DFT results

HSE06-D3(BJ)//r2SCAN+rVV10 gives the reaction [C6H5O]* + MoCl5 → Cl* + [C6H5O]MoCl4 at a full inhibitor layer of phenol (bound by phenol → C6H5O* + H*; 1.7 per nm²), less one molecule per cell, on a-Si3N4 surface bearing 4.3 NH2 groups and 4.3 NH groups per nm² (cell footprint 1.16 nm²) (remark: not checked against measurements; from a constrained structure, not a true saddle; its edge-sharing tetrahedra may be unusually reactive; its electronic state is in doubt; one patch of a glass that a learned potential made; the slab has a lower form) a reaction barrier from the adsorbed state of 2.60 eV.

r2SCAN+rVV10 gives the reaction Ir(MeCp)(chd) → Ir(chd)* + MeCp* (Ir(MeCp)(chd) = (1,3-cyclohexadiene)(methylcyclopentadienyl)iridium) on clean Ru(0001) surface (cell footprint 1.01 nm²) (remark: this method missed its lab check on barriers; a higher saddle may lie on the way; crowded by its periodic images; the adsorbed molecule has a nearly broken bond) a reaction barrier from the adsorbed state of 0.34 eV.

optB88-vdW//r2SCAN+rVV10 predicts that the reaction C2H5S2* → C2H4S + S* + H* at a full inhibitor layer of 1,2-ethanedithiol (bound by ethanedithiol → C2H5S2* + ½ H2; 3.4 per nm²) on bare TiN(100) (1.78 nm² cell) (remark: r2SCAN+rVV10 missed its lab check on layers' densities and losses) has an energy barrier of 2.28 eV, a ΔE_rxn to the adsorbed products of 1.56 eV, a reaction energy with products at infinite separation of 2.60 eV and a desorption energy of the gaseous by-product of 1.04 eV.

ωB97M-V//r2SCAN+rVV10 gives the reaction Ru(EtCp)2 → Ru(EtCp)* + EtCp* (Ru(EtCp)2 = bis(ethylcyclopentadienyl)ruthenium) on hydroxylated hexagonal La2O3(0001), with 10.0 OH per nm² (1.20 nm² cell) (remark: r2SCAN+rVV10 missed its lab check on barriers; crowded by its periodic images; the saddle covers only part of the step; the slab has a lower form; the surface has many forms, and lower ones may exist) a reaction barrier from the adsorbed state of 3.09 eV and an apparent activation energy relative to the separated reactants of 2.05 eV.

optB88-vdW//r2SCAN+rVV10 gives the reaction Ru(tmm)(CO)3 → Ru(CO)3* + tmm* (Ru(tmm)(CO)3 = tricarbonyl(trimethylenemethane)ruthenium) on clean Cu(111) surface (cell footprint 0.88 nm²) (remark: r2SCAN+rVV10 missed its lab check on barriers; a lower, reacted state exists; crowded by its periodic images; the saddle covers only part of the step; the saddle may be that of another motion) a reaction barrier from the adsorbed state of 0.09 eV.

r2SCAN+rVV10 gives the reaction C4H12NSi* → CH3* + C3H9NSi* at a full inhibitor layer of bis(dimethylamino)dimethylsilane (bound by SiMe2(NMe2)2 → SiC4H12N* + C2H6N*; 1.3 per nm²) on bare C54 TiSi2(001) surface (cell footprint 1.57 nm²) (remark: this method missed its lab check on layers' densities and losses; the slab has a lower form) an energy barrier of 1.02 eV.

rev-vdW-DF2//r2SCAN+rVV10 gives the reaction MoCl5 → MoCl4* + Cl* at a full inhibitor layer of butanal (bound by butanal → C4H7O* + ½ H2; 6.1 per nm²) on clean Co(0001) surface (cell footprint 1.47 nm²) (remark: not checked against measurements; an unconfirmed saddle; the adsorbed precursor is ionized, so this holds only at about one per cell; the inhibitors move aside, over an unknown barrier) a reaction barrier from the adsorbed state of 2.32 eV.

optB88-vdW//r2SCAN+rVV10 gives the reaction Hf(MeCp)2Me(OMe) → Hf(MeCp)2Me* + OMe* (Hf(MeCp)2Me(OMe) = methoxo(methyl)bis(methylcyclopentadienyl)hafnium) on clean (110)-oriented NiAl surface (cell footprint 0.92 nm²) (remark: r2SCAN+rVV10 missed its lab check on barriers; a lower path may exist; crowded by its periodic images) a reaction barrier from the adsorbed state of 1.33 eV and an apparent activation energy relative to the separated reactants of 0.04 eV.